At the DFT (r2SCAN) level, a (110)-oriented half-Heusler TiCoAs surface (terminated by TiCoAs over TiCoAs, from the bulk band edges) shows an ionization potential (IP) of 4.48 eV.